We ran r2SCAN+D4 on a sheet of rhombohedral AgBiPCl (space group R3m) (2 layers) (remark: doubtful) and found that its electron work function is 3.4 eV.